First-principles data

According to r2SCAN, polar Pca2₁ ZrO2 with cation-site fractions of 3.12% Mg and 3.12% Mo (cell and ions relaxed to zero stress, single Zr30MgMoO64 SQS cell, single-domain state, 1 along the long axis, 3 along P measured from the fluorite phase) (remark: not checked against measurements) has a piezoelectric constant e33 of -2.05 C/m², a piezoelectric constant e31 of -3.28 C/m², a piezoelectric constant e32 of -2.48 C/m², a piezoelectric constant e15 of -0.46 C/m² and a piezoelectric constant e24 of 0.70 C/m².

According to LDA, Al0.67Sc0.33N (wurtzite), Ga content 16.7% of cation sites ((0001) monodomain film, in-plane biaxial strain -3%, a single quasi-random Al24Sc16Ga8N48 configuration) (remark: not checked against measurements) has a piezoelectric constant e33 of 1.44 C/m², a piezoelectric constant e31 of -0.79 C/m², a piezoelectric constant e15 of -0.50 C/m² and a piezoelectric constant e31,f of a clamped film of -1.51 C/m².

According to r2SCAN, wurtzite AlN with Y on 8.33% of the cation sites ((0001) film at -1% biaxial strain, one quasi-random Al44Y4N48 cell, single domain) (remark: not checked against measurements) has a piezoelectric constant e33 of 1.47 C/m², a piezoelectric constant e31 of -0.70 C/m², a piezoelectric constant e15 of -0.41 C/m² and a piezoelectric constant e31,f of a clamped film of -1.19 C/m².

At the r2SCAN level, ZnO (wurtzite), Cd content 16.7% of cation sites (zero stress, one Zn40Cd8O48 special quasirandom structure (SQS), single-domain) (remark: not checked against measurements) shows a piezoelectric constant e33 of 1.34 C/m², a piezoelectric constant e31 of -0.65 C/m², a piezoelectric constant e15 of -0.51 C/m² and a piezoelectric constant e31,f of a clamped film of -1.40 C/m².

At the HSE06 level, Nb- and N-doped o-HfO2 (Pca2₁), Nb on 3.12% of cation sites and N on 1.56% of anion sites (cell and ions relaxed to zero stress, single Hf31NbO63N SQS cell, single-domain state, 1 along the long axis, 3 along P measured from the fluorite phase) (remark: not checked against measurements) shows a piezoelectric constant e33 of -1.31 C/m², a piezoelectric constant e31 of -2.08 C/m², a piezoelectric constant e32 of -1.54 C/m², a piezoelectric constant e15 of -0.36 C/m² and a piezoelectric constant e24 of 0.59 C/m².

According to r2SCAN+rVV10, Zn/Sn co-substituted wurtzite AlN with cation-site fractions of 8.33% Zn and 8.33% Sn (zero stress, one Al40Zn4Sn4N48 special quasirandom structure (SQS), single-domain) (remark: not checked against measurements) has a piezoelectric constant e33 of 1.57 C/m², a piezoelectric constant e31 of -0.63 C/m², a piezoelectric constant e15 of -0.36 C/m² and a piezoelectric constant e31,f of a clamped film of -1.10 C/m².

At the LDA level, polar Pca2₁ ZrO2 with cation-site fractions of 12.5% Y and 12.5% Nb (cell and ions relaxed to zero stress, single Zr24Y4Nb4O64 SQS cell, single-domain state, 1 along the long axis, 3 along P measured from the fluorite phase) (remark: not checked against measurements) shows a piezoelectric constant e33 of -2.01 C/m², a piezoelectric constant e31 of -1.50 C/m², a piezoelectric constant e32 of -1.79 C/m², a piezoelectric constant e15 of -0.21 C/m² and a piezoelectric constant e24 of 0.87 C/m².

According to r2SCAN, polar orthorhombic Hf0.5Zr0.5O2 (space group 29) with cation-site La at 18.8% and compensating O vacancies on 4.69% of the O sublattice (cell and ions relaxed to zero stress, single Hf13Zr13La6O61 SQS cell, single-domain state, 1 along the long axis, 3 along P measured from the fluorite phase) (remark: not checked against measurements; the polar phase is strongly distorted; functionals disagree widely) has a piezoelectric constant e33 of -0.55 C/m².

At the r2SCAN level, Mg/Si co-substituted wurtzite GaN with cation-site fractions of 16.7% Mg and 16.7% Si ((0001) monodomain film, in-plane biaxial strain -2%, a single quasi-random Ga32Mg8Si8N48 configuration) (remark: not checked against measurements) shows a piezoelectric constant e33 of 0.57 C/m², a piezoelectric constant e31 of -0.61 C/m², a piezoelectric constant e15 of -0.41 C/m² and a piezoelectric constant e31,f of a clamped film of -0.75 C/m².

At the r2SCAN+rVV10 level, polar orthorhombic HfO2 (space group 29) with cation-site Sc at 12.5% and compensating O vacancies on 3.12% of the O sublattice ((111) film, 0% biaxial strain, Hf28Sc4O62 SQS cell, single domain, axis 1 = long axis, axis 3 ∥ P (fluorite reference)) (remark: not checked against measurements) shows a piezoelectric constant e33 of -0.87 C/m², a piezoelectric constant e31 of -0.83 C/m², a piezoelectric constant e32 of -0.97 C/m², a piezoelectric constant e15 of -0.05 C/m² and a piezoelectric constant e24 of 0.61 C/m².

According to PBEsol, ferroelectric Pca21-phase HfO2 with uncompensated V_O (1.56% of O sites) (monodomain (111) epilayer, biaxial strain ε_∥ = +2%, Hf32O63 cell, longest lattice axis as 1, direction of P from the fluorite parent as 3) (remark: not checked against measurements) has a piezoelectric constant e33 of -1.45 C/m², a piezoelectric constant e31 of -2.21 C/m², a piezoelectric constant e32 of -1.57 C/m², a piezoelectric constant e15 of -0.39 C/m² and a piezoelectric constant e24 of 0.68 C/m².

At the r2SCAN level, GaN (wurtzite), In content 33.3% of cation sites ((0001) monodomain film, in-plane biaxial strain -1%, a single quasi-random Ga32In16N48 configuration) (remark: not checked against measurements) shows a piezoelectric constant e33 of 0.78 C/m², a piezoelectric constant e31 of -0.57 C/m², a piezoelectric constant e15 of -0.39 C/m² and a piezoelectric constant e31,f of a clamped film of -0.80 C/m².

According to r2SCAN+rVV10, polar orthorhombic (Pca21) Hf0.5Zr0.5O2 with La on 6.25% of the cation sites and compensating vacancies on 1.56% of the O sites ((111) film at -3% biaxial strain, one quasi-random Hf15Zr15La2O63 cell, single domain, axis 1 the long one and 3 along the polarization as counted from fluorite) (remark: not checked against measurements) has a piezoelectric constant e33 of -2.25 C/m², a piezoelectric constant e31 of -0.90 C/m², a piezoelectric constant e32 of -2.11 C/m², a piezoelectric constant e15 of -0.02 C/m² and a piezoelectric constant e24 of 0.79 C/m².

At the PBEsol level, Mg/Ta co-substituted wurtzite AlN with cation-site fractions of 25% Mg and 12.5% Ta ((0001) monodomain film, in-plane biaxial strain -3%, a single quasi-random Al30Mg12Ta6N48 configuration) (remark: not checked against measurements) shows a piezoelectric constant e33 of 1.31 C/m², a piezoelectric constant e31 of -0.73 C/m², a piezoelectric constant e15 of -0.55 C/m² and a piezoelectric constant e31,f of a clamped film of -1.24 C/m².

According to r2SCAN, wurtzite AlN ((0001) film at 0% biaxial strain, single domain) (remark: not checked against measurements) has a piezoelectric constant e33 of 1.47 C/m², a piezoelectric constant e31 of -0.58 C/m², a piezoelectric constant e15 of -0.30 C/m² and a piezoelectric constant e31,f of a clamped film of -0.98 C/m².

According to r2SCAN, Zn/Ti co-substituted wurtzite GaN with cation-site fractions of 4.17% Zn and 4.17% Ti (zero stress, one Ga44Zn2Ti2N48 special quasirandom structure (SQS), single-domain) (remark: not checked against measurements) has a piezoelectric constant e33 of 0.75 C/m², a piezoelectric constant e31 of -0.39 C/m², a piezoelectric constant e15 of -0.26 C/m² and a piezoelectric constant e31,f of a clamped film of -0.58 C/m².

According to HSE06, Al–Si co-doped polar o-phase HfO2 (Pca2_1) with Al on 6.25% and Si on 3.12% of cation sites, compensated by vacancies on 1.56% of O sites (cell and ions relaxed to zero stress, single Hf29Al2SiO63 SQS cell, single-domain state, 1 along the long axis, 3 along P measured from the fluorite phase) (remark: not checked against measurements; the polar phase is strongly distorted) has a piezoelectric constant e33 of -1.70 C/m², a piezoelectric constant e31 of -2.22 C/m², a piezoelectric constant e32 of -1.43 C/m², a piezoelectric constant e15 of -0.50 C/m² and a piezoelectric constant e24 of 0.74 C/m².

According to HSE06, hafnium-doped wurtzite AlN (6.25% of the cation sites) with 2.08% compensating cation vacancies (zero stress, one Al44Hf3N48 special quasirandom structure (SQS), single-domain) (remark: not checked against measurements) has a piezoelectric constant e33 of 1.73 C/m², a piezoelectric constant e31 of -0.57 C/m², a piezoelectric constant e15 of -0.32 C/m² and a piezoelectric constant e31,f of a clamped film of -1.17 C/m².

According to PBEsol, Mg/Ge co-substituted wurtzite GaN with cation-site fractions of 16.7% Mg and 16.7% Ge (zero stress, one Ga32Mg8Ge8N48 special quasirandom structure (SQS), single-domain) (remark: not checked against measurements) has a piezoelectric constant e33 of 0.85 C/m², a piezoelectric constant e31 of -0.44 C/m², a piezoelectric constant e15 of -0.30 C/m² and a piezoelectric constant e31,f of a clamped film of -0.67 C/m².

According to PBEsol, Zn/Hf co-substituted wurtzite GaN with cation-site fractions of 4.17% Zn and 4.17% Hf (zero stress, one Ga44Zn2Hf2N48 special quasirandom structure (SQS), single-domain) (remark: not checked against measurements) has a piezoelectric constant e33 of 0.84 C/m², a piezoelectric constant e31 of -0.44 C/m², a piezoelectric constant e15 of -0.29 C/m² and a piezoelectric constant e31,f of a clamped film of -0.67 C/m².

According to HSE06, polar orthorhombic (Pca21) Hf0.5Zr0.5O2 with Sc on 12.5% of the cation sites and Nb on 12.5% of the cation sites (stress-free, one quasi-random Hf12Zr12Sc4Nb4O64 cell, single domain, axis 1 the long one and 3 along the polarization as counted from fluorite) (remark: not checked against measurements) has a piezoelectric constant e33 of -1.53 C/m², a piezoelectric constant e31 of -2.77 C/m², a piezoelectric constant e32 of -1.92 C/m², a piezoelectric constant e15 of -0.50 C/m² and a piezoelectric constant e24 of 0.60 C/m².

According to r2SCAN, wurtzite GaN with Zn on 25% of the cation sites and Zr on 25% of the cation sites (stress-free, one quasi-random Ga24Zn12Zr12N48 cell, single domain) (remark: not checked against measurements) has a piezoelectric constant e33 of 2.63 C/m², a piezoelectric constant e31 of -0.53 C/m², a piezoelectric constant e15 of -0.25 C/m² and a piezoelectric constant e31,f of a clamped film of -2.03 C/m².

According to LDA, wurtzite GaN with In on 8.33% of the cation sites ((0001) film at +3% biaxial strain, one quasi-random Ga44In4N48 cell, single domain) (remark: not checked against measurements) has a piezoelectric constant e33 of 1.22 C/m², a piezoelectric constant e31 of -0.20 C/m², a piezoelectric constant e15 of -0.18 C/m² and a piezoelectric constant e31,f of a clamped film of -0.53 C/m².

At the r2SCAN+rVV10 level, polar orthorhombic HfO2 (space group 29) with cation-site Sm at 6.25% and compensating O vacancies on 1.56% of the O sublattice (cell and ions relaxed to zero stress, single Hf30Sm2O63 SQS cell, single-domain state, 1 along the long axis, 3 along P measured from the fluorite phase) (remark: not checked against measurements) shows a piezoelectric constant e33 of -1.47 C/m², a piezoelectric constant e31 of -1.48 C/m², a piezoelectric constant e32 of -1.49 C/m², a piezoelectric constant e15 of -0.22 C/m² and a piezoelectric constant e24 of 0.60 C/m².

At the r2SCAN+rVV10 level, Mg/Ti co-substituted wurtzite AlN with cation-site fractions of 16.7% Mg and 16.7% Ti (zero stress, one Al32Mg8Ti8N48 special quasirandom structure (SQS), single-domain) (remark: not checked against measurements) shows a piezoelectric constant e33 of 1.90 C/m², a piezoelectric constant e31 of -0.59 C/m², a piezoelectric constant e15 of -0.23 C/m² and a piezoelectric constant e31,f of a clamped film of -1.48 C/m².

At the HSE06 level, Ga/La co-substituted wurtzite AlN with cation-site fractions of 16.7% Ga and 16.7% La (zero stress, one Al32Ga8La8N48 special quasirandom structure (SQS), single-domain) (remark: not checked against measurements) shows a piezoelectric constant e33 of 1.15 C/m², a piezoelectric constant e31 of -0.54 C/m², a piezoelectric constant e15 of -0.50 C/m² and a piezoelectric constant e31,f of a clamped film of -0.92 C/m².

At the LDA level, Mg/Nb co-substituted wurtzite GaN with cation-site fractions of 16.7% Mg and 8.33% Nb (zero stress, one Ga36Mg8Nb4N48 special quasirandom structure (SQS), single-domain) (remark: not checked against measurements) shows a piezoelectric constant e33 of 1.15 C/m², a piezoelectric constant e31 of -0.44 C/m², a piezoelectric constant e15 of -0.29 C/m² and a piezoelectric constant e31,f of a clamped film of -0.83 C/m².

According to r2SCAN+rVV10, Pca2_1 Hf0.5Zr0.5O2:W with 12.5% W and 6.25% charge-compensating vacancies, both on the cation sublattice (cell and ions relaxed to zero stress, single Zr14Hf12W4O64 SQS cell, single-domain state, 1 along the long axis, 3 along P measured from the fluorite phase) (remark: not checked against measurements; the polar phase is strongly distorted; functionals disagree widely) has a piezoelectric constant e33 of -1.09 C/m².

At the PBEsol level, Ca/Ti co-substituted wurtzite AlN with cation-site fractions of 25% Ca and 25% Ti (zero stress, one Al24Ca12Ti12N48 special quasirandom structure (SQS), single-domain) (remark: not checked against measurements) shows a piezoelectric constant e33 of 1.94 C/m², a piezoelectric constant e31 of -0.57 C/m², a piezoelectric constant e15 of -0.29 C/m² and a piezoelectric constant e31,f of a clamped film of -1.81 C/m².

According to PBEsol, HfO2 (Pca2₁) doped with Ce at 9.38% of the cation sublattice (cell and ions relaxed to zero stress, single Hf29Ce3O64 SQS cell, single-domain state, 1 along the long axis, 3 along P measured from the fluorite phase) (remark: not checked against measurements) has a piezoelectric constant e33 of -1.46 C/m², a piezoelectric constant e31 of -1.44 C/m², a piezoelectric constant e32 of -1.33 C/m², a piezoelectric constant e15 of -0.17 C/m² and a piezoelectric constant e24 of 0.69 C/m².

According to r2SCAN, polar orthorhombic HfO2 (space group 29) with cation-site Sc at 18.8% and compensating O vacancies on 4.69% of the O sublattice (cell and ions relaxed to zero stress, single Hf26Sc6O61 SQS cell, single-domain state, 1 along the long axis, 3 along P measured from the fluorite phase) (remark: not checked against measurements; the polar phase is strongly distorted; a more distorted form of the stress-free polar phase is lower; functionals disagree widely) has a piezoelectric constant e33 of 0.28 C/m².

According to r2SCAN+rVV10, HfO2 (Pca2₁) doped with Si at 6.25% of the cation sublattice (cell and ions relaxed to zero stress, single Hf30Si2O64 SQS cell, single-domain state, 1 along the long axis, 3 along P measured from the fluorite phase) (remark: not checked against measurements) has a piezoelectric constant e33 of -1.93 C/m², a piezoelectric constant e31 of -2.50 C/m², a piezoelectric constant e32 of -1.57 C/m², a piezoelectric constant e15 of -0.60 C/m² and a piezoelectric constant e24 of 0.74 C/m².